DFT results

1. orthorhombic OsCo₅Ga₆ [Immm]: DFT-PBEsol density of states within about 0.4 eV of the Fermi level 0.487 states/eV per atom
2. orthorhombic ordered La₂Ni₂GeAs₀.₅P₀.₅ [Imm2], +0.8% [010] uniaxial strain: DFT-r2SCAN density of states within about 0.4 eV of the Fermi level 0.643 states/eV per atom, energy relative to the unstrained cell 0.368 meV/atom, uniaxial stress, positive in tension 0.862 GPa
3. monoclinic ordered Ta₀.₅Nb₀.₅S₂ [Cm]: r2SCAN+D3(BJ) density of states within about 0.4 eV of the Fermi level 0.598 states/eV per atom, energy relative to the Pm order 0.762 meV/atom
4. orthorhombic TiNb₁₁ [Immm]: DFT-PBEsol density of states within about 0.4 eV of the Fermi level 1.432 states/eV per atom
5. tetragonal Pt₂CoRu₅Al₈ [I4/mmm], -2% (100) biaxial strain: DFT-r2SCAN density of states within about 0.4 eV of the Fermi level 0.443 states/eV per atom, energy relative to the unstrained cell 15.66 meV/atom, mean in-plane stress, positive in tension -9.734 GPa
6. monoclinic Nb₃VAu₂ [Pm]: DFT-HSE06 density of states within about 0.4 eV of the Fermi level 0.516 states/eV per atom
7. CrBiS2 [C2/m]: r2SCAN+rVV10 density of states within about 0.4 eV of the Fermi level 0.131 states/eV per atom, largest spin moment on one atom 2.867 μB
8. trigonal TiNb₃S₈ [P3̄m1]: TPSS density of states within about 0.4 eV of the Fermi level 0.505 states/eV per atom
9. monoclinic Sr₂CaMgCu₄P₄ [C2/m]: DFT-r2SCAN density of states within about 0.4 eV of the Fermi level 0.103 states/eV per atom
10. tetragonal Ca₂MnO₃Br [P4/nmm]: rVV10 (remark: not the ground state) density of states within about 0.4 eV of the Fermi level 0.170 states/eV per atom, spin polarisation near the Fermi level 93.41 %, shear modulus (Hill average) 33.79 GPa, Young's modulus (Hill average) 84.59 GPa, elastic constant C11 143.6 GPa, elastic constant C12 68.14 GPa
11. Pt16ZrBi [C2/m]: DFT-HSE06 density of states within about 0.4 eV of the Fermi level 0.696 states/eV per atom
12. orthorhombic Ba₂MnSe₄ [Fmmm], -2% [100] uniaxial strain: DFT-r2SCAN (remark: not the ground state; doubtful: the average over energy may be far from the value at the Fermi level itself, and can even change the other way) density of states within about 0.4 eV of the Fermi level 0.661 states/eV per atom
13. monoclinic TiNiAl₆ [C2], -2.4% [100] uniaxial strain: DFT-PBEsol density of states within about 0.4 eV of the Fermi level 0.403 states/eV per atom, energy relative to the unstrained cell 4.385 meV/atom, uniaxial stress, positive in tension -4.117 GPa
14. rhombohedral Pd₃Te₈ [R3̄], +1.6% [0001] uniaxial strain: optB88-vdW density of states within about 0.4 eV of the Fermi level 0.539 states/eV per atom
15. Ti₃C₂Si MAX phase, strained +2.25% in shear between [112̄0] and [0001]: DFT-PBEsol density of states within about 0.4 eV of the Fermi level 0.302 states/eV per atom, energy relative to the unstrained cell 2.939 meV/atom, shear stress 3.629 GPa
16. CrSn2 [Fddd]: DFT-HSE06 density of states within about 0.4 eV of the Fermi level 0.374 states/eV per atom